First-principles data

CaBi2ZrS6 [C2/c] | r2SCAN | theoretical min. direct gap 2.12 eV
O4 Ti1 V2 [P$\bar{3}$m1] | r2SCAN+U | maximum magnetic moment on an individual atom 2.21 μB | saturation magnetisation μ_0M_s 0.00 T | magnetic energy difference ΔE = E$_{other}$ − E$_{FM}$ (lowest-energy other order) -204 meV per magnetic atom
Ge3 In2 O2 [P$\bar{4}$2$_{1}$m] | r2SCAN | volume per atom 21.0 Å³ per atom
Au1 Bi1 Zn2 [P4/nmm] | r2SCAN+rVV10 | volume per atom 20.8 Å³ per atom
Fe3 Ga1 O9 Rh2 [R$\bar{3}$c] | r2SCAN+U | rigidity modulus 83 GPa | E-modulus 220 GPa
C1 Y9 [P6$_{3}$/mmc] | r2SCAN | ΔE$_{f}$ -0.12 eV atom⁻¹
Mg5 O6 V1 [C2/m] | r2SCAN+U | maximum magnetic moment on an individual atom 2.24 μB | saturation magnetisation μ_0M_s 0.00 T | magnetic energy difference ΔE = E$_{other}$ − E$_{FM}$ (lowest-energy other order) -4 meV per magnetic atom
Li6Ni2CuN3 [P-31m] | r2SCAN | volume per atom 10.6 Å³ per atom
V2MoO7 [Cc] | r2SCAN+U+rVV10 | total magnetic moment per atom 0.20 μB/atom
BaMg3O4 [Aem2] | r2SCAN | theoretical bandgap energy 2.60 eV
SrYCuFeO5 [P4mm], (102) surface | r2SCAN+U | E$_{surf}$ 1.08 J m⁻²
As4 Ba2 La2 Ni1 [P2$_{1}$/c] | PET-MAD, harmonic, on a structure that the potential relaxed and DFT didn't | MLIP-predicted lowest ω$_{opt}$(Γ) (< 0 if imaginary) 22 cm⁻¹ | MLIP highest zone-center phonon frequency without the non-analytical correction 262 cm⁻¹ | lowest vibrational wavenumber among modes that double the unit cell (machine-learned force field, negative when imaginary) 9 cm⁻¹ | frequency of the most unstable phonon mode with a machine-learned interatomic potential (negative, or 0 if all modes are stable) 0 cm⁻¹ | MLIP maximum phonon frequency 262 cm⁻¹ | first moment of the normalised phonon DOS from a machine-learned potential 113 cm⁻¹
Fe1 Ti2 Zn3 [P6$_{3}$/mmc] | r2SCAN | rigidity modulus 60 GPa | E-modulus 155 GPa
Mg4 N8 Ti3 V1 [R$\bar{3}$m], double counting: fixed, bands: pbesol, kelvin: 600 | PBEsol+DMFT at 600 K with a fixed double counting, paramagnetic | DMFT bandgap E$_{g}$ in the PM phase 0.0 eV | mass enhancement m*/m from DFT+DMFT 1.55 | DMFT electronic specific heat coefficient per formula unit 18.3 mJ/(mol K²) | maximum persistent local magnetic moment along one axis in the paramagnetic state (DMFT) 0.62 μB | largest unscreened (instantaneous) local moment along one axis within DMFT 1.70 μB
Cr1 Ni8 Si2 [Immm] | r2SCAN | ΔE$_{f}$ -0.26 eV atom⁻¹
Si1 Y2 [Pnma] | r2SCAN | theoretical density 4.46 g/cc | formation energy with respect to competing phases 55 meV/atom | energy of cohesion 4.94 eV atom⁻¹ | total DOS at the Fermi energy 0.37 per eV per atom
Fe1 Ti2 W13 [R$\bar{3}$m] | r2SCAN | theoretical bandgap energy 0.00 eV
Cl1 Rh1 Se3 Si1 [Cm] | r2SCAN+rVV10 | volume per atom 23.7 Å³ per atom
Na4 O5 Ru1 [C2] | r2SCAN | maximum magnetic moment on an individual atom 0.88 μB | saturation magnetisation μ_0M_s 0.00 T
In3 O4 [P2$_{1}$/c] | r2SCAN | ΔE$_{f}$ -1.71 eV atom⁻¹
Te2SO3 [P21] | r2SCAN+rVV10 | total magnetic moment per atom 0.00 μB/atom
Cu1 O3 Os1 [R$\bar{3}$c] | r2SCAN+U | total magnetic moment per atom 0.00 μB/atom
C3 Ti1 V2 [C2/m] | isotropic Eliashberg theory in PBEsol | isotropic Migdal–Eliashberg critical temperature 6.1 K
Ba1 Cu1 Ta1 Te4 [I222] | r2SCAN | ΔE$_{f}$ -0.78 eV atom⁻¹
N4 Si1 Zr2 [Pnma] | r2SCAN | volume per atom 12.2 Å³ per atom
Co1 N1 Sr1 [Cmcm] | HSE06 | theoretical min. direct gap 0.65 eV
Ba4 Co1 S5 [Pca2$_{1}$] | r2SCAN | maximum magnetic moment on an individual atom 2.23 μB | saturation magnetisation μ_0M_s 0.00 T | magnetic energy difference ΔE = E$_{other}$ − E$_{FM}$ (lowest-energy other order) -147 meV per magnetic atom
Ir1 La2 Mn1 N4 [P3$_{1}$21] | r2SCAN | total magnetic moment per atom 0.24 μB/atom
Ir1 O6 Sn2 [R$\bar{3}$m] | r2SCAN+rVV10 | ΔE$_{f}$ -1.37 eV atom⁻¹
Cr1 Li1 O3(21$\bar{3}$1) surface [R3c] | r2SCAN | E$_{surf}$ 0.20 J m⁻²
Mn1 Ni2 V5 [P$\bar{4}$m2] | r2SCAN | total magnetic moment per atom 0.00 μB/atom
Mg1 Mo2 O7 [P$\bar{1}$] | r2SCAN | ΔE$_{f}$ -2.25 eV atom⁻¹